DFT results

Task: estimate the r2SCAN result for YBe2 (space group P6/mmm, No. 191).
Answer: volume 16.8 Å³/atom